r²SCAN+rVV10 gives the clean RuAl(110) surface after uptake of 23.9 F atoms/nm² (1.00 nm² supercell) (remark: a rebuilt layer, which a real surface needn't reach; from a provisional projection; r2SCAN+rVV10's magnetism here may be an artefact) a mean F-Al ICOHP (added F bonded to 2 Al) of -5.21 eV and a mean F-Al bond order ICOBI (added F bonded to 2 Al) of 0.38.

r²SCAN+rVV10 predicts that initially bare Al(110), after adsorbing 2.2 F per nm² (0.90 nm² cell) (remark: from a provisional projection) has a mean F-Al ICOHP (added F bonded to 1 Al) of -7.08 eV and a mean F-Al bond order ICOBI (added F bonded to 1 Al) of 0.61.